With DFT (PBEsol), we obtain for Vac_Hf⁰ (site 2 of 3) in Hf₃Zr₂CN₄ [R3m, No. 160] (30-site supercell, all Δμ = 0 relative to the elemental phases) an E_form of 5.4 eV.

Calculations on an YZnNiGe₂(1 0 0) slab [I4̄m2, No. 119] (d_slab = 6.0 Å) with HISS yield a calculated bandgap energy of 0.0 eV.

Calculations on Cl_S (site 2 of 6) in AgP₂BiS₆ [P1̄, No. 2] (1 out of 24) with DFT (r2SCAN) yield a unit cell dimension a of 6.464 Å, a unit-cell edge length b of 7.319 Å, a c lattice constant of 9.927 Å, a mean shortest interatomic distance from the doping site of 2.080 Å and a change in cell volume per atom of 0.869 %.

With hybrid DFT (HSE06), we obtain for Ba2CaS3 [Immm] a calculated bandgap energy of 3.2 eV.

Calculations on a (112̄0)-oriented slab of CuO₂Br (roughly 9 angstroms thick, using the ordered phase's crystallographic axes, outermost copper atoms replaced by silver) with BLYP yield an electron work function of 5.2 eV.

Calculations on CaSr₃Ni [Fmm2, No. 42] with DFT (r2SCAN) yield a D(E) averaged from about 0.4 eV below to about 0.4 eV above EF of 0.665 states/eV per atom.

Calculations on In₅P₃As₂ [R3̄m, No. 166] with DFT (PBEsol) yield a C33 of 107.0 GPa, a C44 of 45.69 GPa, a ν (Hill average) of 0.313, an aggregate compressional wave velocity VP of 4.396 km s⁻¹, a transverse wave speed cT in a polycrystalline solid of 2.295 km s⁻¹ and a Debye characteristic temperature from elastic data of 276.1 K.

With DFT (r2SCAN), we obtain for Na_Al in chalcopyrite silver aluminum selenide (1 out of 8) a unit cell dimension a of 5.958 Å, a c lattice constant of 11.32 Å, an average distance from the dopant site to its 4 nearest neighbors of 2.726 Å and a change in cell volume per atom of 2.045 %.